Computed values

## hexagonal InNbS4 (P-6m2, hexagonal)
r2SCAN+rVV10 results
average DOS within approximately ±0.2 eV of the Fermi level: 0.921 states/eV per atom

## rhombohedral ordered GaSb0.75As0.25 (R3m, rhombohedral)
RPBE results
remark: doubtful
average DOS within approximately ±0.2 eV of the Fermi level: 0.026 states/eV per atom

## EuAu3 (Fm-3m)
DFT (PBEsol) results
remark: doubtful
average DOS within approximately ±0.2 eV of the Fermi level: 1.201 states/eV per atom
electron spin polarization in an energy window around E_F: 77.78 %

## A15 SnV3 (Pm-3n, cubic)
DFT (r2SCAN) results
average DOS within approximately ±0.2 eV of the Fermi level: 1.291 states/eV per atom

## D022 titanium trialuminide (I4/mmm, tetragonal)
DFT (PBE) results
average DOS within approximately ±0.2 eV of the Fermi level: 0.443 states/eV per atom
mean Fermi speed: 4.574 10⁵ m/s
directionally averaged bare plasma frequency: 4.224 eV
ab-plane unscreened plasma frequency: 4.333 eV
free-carrier plasma energy in the c direction: 3.998 eV
ρ × λ (directional average): 14.40 10⁻¹⁶ Ω m²

## monoclinic GeNi2Si3Ti2 (Pm, monoclinic), under biaxial strain of +3% in the (001) plane
DFT-LDA results
average DOS within approximately ±0.2 eV of the Fermi level: 0.618 states/eV per atom
total energy per atom referenced to zero strain: 15.33 meV per atom
average in-plane normal stress (+ tensile, − compressive): 5.810 GPa

## dhcp aluminum, under biaxial strain of +3% in the (0001) plane
DFT (r2SCAN) results
average DOS within approximately ±0.2 eV of the Fermi level: 0.377 states/eV per atom
mean Fermi speed: 13.56 10⁵ m/s
total energy per atom referenced to zero strain: 14.43 meV per atom
average in-plane normal stress (+ tensile, − compressive): 3.891 GPa

## tetragonal Ag2Ge2Sr (I4/mmm, tetragonal)
PBEsol+D3(BJ) results
average DOS within approximately ±0.2 eV of the Fermi level: 0.305 states/eV per atom

## tetragonal As2CaPd2 (I4/mmm, tetragonal)
DFT-LDA results
average DOS within approximately ±0.2 eV of the Fermi level: 0.396 states/eV per atom

## L10 FeNi, under biaxial strain of +2.4% in the (001) plane
DFT-LDA results
average DOS within approximately ±0.2 eV of the Fermi level: 0.753 states/eV per atom
mean Fermi speed: 3.884 10⁵ m/s
electron spin polarization in an energy window around E_F: -40.03 %
maximum spin magnetic moment on a single atom: 2.506 μB
observed: unstrained Fe0.5Ni0.5 (alloy, Fm-3m): ordered moment 2.6 μB (for Fe, neutron diffraction and magnetometry)

## orthorhombic AlMo3 (Immm, orthorhombic)
rSCAN results
average DOS within approximately ±0.2 eV of the Fermi level: 0.718 states/eV per atom
mean Fermi speed: 3.945 10⁵ m/s

## orthorhombic CSi7 (Amm2, orthorhombic)
DFT (PBE) results
average DOS within approximately ±0.2 eV of the Fermi level: 0.084 states/eV per atom

## orthorhombic AuMn3Zn2 (Cmmm, orthorhombic), [001] axis strained by +1.6%, remaining dimensions unchanged
DFT (PBEsol) results
average DOS within approximately ±0.2 eV of the Fermi level: 0.857 states/eV per atom
electron spin polarization in an energy window around E_F: -58.16 %
maximum spin magnetic moment on a single atom: 3.193 μB
total energy per atom referenced to zero strain: 1.856 meV per atom
tension-positive uniaxial stress: 2.843 GPa

## rhombohedral nickel trialuminide (R-3m, rhombohedral), under biaxial strain of +0.75% in the (0001) plane
DFT-LDA results
average DOS within approximately ±0.2 eV of the Fermi level: 0.299 states/eV per atom
total energy per atom referenced to zero strain: 0.933 meV per atom
average in-plane normal stress (+ tensile, − compressive): 1.246 GPa

## tetragonal Al2CuNi (P4mm, tetragonal)
DFT-LDA results
average DOS within approximately ±0.2 eV of the Fermi level: 0.310 states/eV per atom
mean Fermi speed: 6.679 10⁵ m/s

## tetragonal Ge2NiPd2Ru (P-4m2, tetragonal), biaxially strained by +1% in the (001) plane, cell otherwise fixed
DFT (PBEsol) results
average DOS within approximately ±0.2 eV of the Fermi level: 0.772 states/eV per atom
total energy per atom referenced to zero strain: 3.177 meV per atom
average in-plane normal stress (+ tensile, − compressive): 3.516 GPa

## orthorhombic Ag2CuSn (Pmn21, orthorhombic)
SCAN results
average DOS within approximately ±0.2 eV of the Fermi level: 0.243 states/eV per atom

## Li2IrOsO6 (R-3)
DFT (PBE) results
average DOS within approximately ±0.2 eV of the Fermi level: 0.438 states/eV per atom

## rhombohedral AuTe2Y (R3m, rhombohedral)
WC results
remark: doubtful
average DOS within approximately ±0.2 eV of the Fermi level: 0.285 states/eV per atom

## W2Ga2BC (Amm2)
revPBE results
average DOS within approximately ±0.2 eV of the Fermi level: 0.441 states/eV per atom

## face-centered cubic palladium
DFT (PBEsol) results
average DOS within approximately ±0.2 eV of the Fermi level: 2.053 states/eV per atom
mean Fermi speed: 3.063 10⁵ m/s

## monoclinic ordered Hf0.25Zr0.75N (C2/m, monoclinic)
LAK results
average DOS within approximately ±0.2 eV of the Fermi level: 0.302 states/eV per atom

## hexagonal RuSiZr (P-62m, hexagonal), +2.25% shear, axes [1-100] and [11-20]
DFT (PBE) results
average DOS within approximately ±0.2 eV of the Fermi level: 0.442 states/eV per atom

## FePd6Au (P4/mmm), +0.5% biaxial strain in the (110) plane
DFT (PBE) results
average DOS within approximately ±0.2 eV of the Fermi level: 0.983 states/eV per atom
electron spin polarization in an energy window around E_F: -33.54 %
maximum spin magnetic moment on a single atom: 3.300 μB
total energy per atom referenced to zero strain: 0.640 meV per atom
average in-plane normal stress (+ tensile, − compressive): 1.310 GPa